[harmonic transition-state theory on rev-vdW-DF2] reaction cyclo[C(CCH)CCHCHCHCH]* → cyclo[C(C)CCHCHCHCH]* + CH* on Mo(110) precovered with 10.7 O per nm², lateral cell area: 1.12 nm² (remark: this method missed its lab check on clean surfaces' barriers; the layer rearranges into a higher form than its reference, and a lower one may exist; the layer has a lower arrangement that the search missed; the barrier may be too high, as the path starts above the reactants' lowest state): log10(kf/s⁻¹) at 200 °C = -1.7, log10(kf/s⁻¹) at 300 °C = 0.8, log10(kf/s⁻¹) at 400 °C = 2.6